DFT results

| compound | space group | functional | result | measured |
|---|---|---|---|---|
| Ag₂TiTe₃ | C2/m | r2SCAN+rVV10 | ρ 6.84 g cm⁻³; energy relative to competing phases 42 meV per atom; cohesive energy Ec 3.54 eV/atom | - |
| BaCuSeF | P4/nmm | r2SCAN | ρ 6.07 g cm⁻³; energy relative to competing phases -26 meV per atom; cohesive energy Ec 4.59 eV/atom | - |
| Hf₃SiO₈ | P4̄3m | r2SCAN | ρ 9.20 g cm⁻³; energy relative to competing phases 69 meV per atom; cohesive energy Ec 7.43 eV/atom | - |
| BTe | P63/mmc | optB86b-vdW | ρ 5.53 g cm⁻³; energy relative to competing phases 206 meV per atom | - |
| Cr₂Co₂₁B₆ | Fm3̄m | r2SCAN | ρ 8.33 g cm⁻³; energy relative to competing phases 60 meV per atom; cohesive energy Ec 5.02 eV/atom; N(EF) 0.93 per eV per atom | - |
| Sc₂O₂S | P6₃/mmc | r2SCAN+D4 | ρ 3.82 g cm⁻³; energy relative to competing phases -43 meV per atom | - |
| TiRuO4 | Cmmm | r2SCAN | ρ 5.59 g cm⁻³; energy relative to competing phases 62 meV per atom; cohesive energy Ec 5.92 eV/atom; N(EF) 0.10 per eV per atom | - |
| spinel MgSc₂Se₄ | Fd3̄m | r2SCAN+rVV10 | ρ 4.14 g cm⁻³; energy relative to competing phases 0 meV per atom; cohesive energy Ec 4.83 eV/atom | - |
| ThTa2O7 | C2/m | r2SCAN | ρ 9.37 g cm⁻³; energy relative to competing phases -19 meV per atom; cohesive energy Ec 7.58 eV/atom | - |
| Sc6IrO12 | R-3 | r2SCAN+rVV10 | ρ 5.10 g cm⁻³; energy relative to competing phases -2 meV per atom; cohesive energy Ec 6.76 eV/atom | - |
| NdPa₂O₆ | P3̄m1 | HSE06 | ρ 9.46 g cm⁻³; energy relative to competing phases 15 meV per atom | - |
| Cd₄ZnSe₅ | I4̄m2 | r2SCAN+rVV10 | ρ 5.57 g cm⁻³; energy relative to competing phases 10 meV per atom; cohesive energy Ec 2.79 eV/atom | - |
| SrScF₅ | C2/c | r2SCAN | ρ 4.41 g cm⁻³; energy relative to competing phases 4 meV per atom; cohesive energy Ec 5.72 eV/atom | - |
| FeNb3Se6 | P6322 | r2SCAN | ρ 6.59 g cm⁻³; energy relative to competing phases 5 meV per atom; cohesive energy Ec 4.84 eV/atom; N(EF) 0.49 per eV per atom | - |
| NiSi₃P₄ | I4̄2m | r2SCAN+rVV10 | ρ 3.22 g cm⁻³; energy relative to competing phases -18 meV per atom; cohesive energy Ec 4.50 eV/atom | - |
| NaCl-type ScAs | - | r2SCAN | ρ 4.85 g cm⁻³; cohesive energy Ec 5.03 eV/atom; N(EF) 0.107 per eV per atom | cohesive energy 945 kJ/mol, or 4.9 eV per atom (heats of formation) |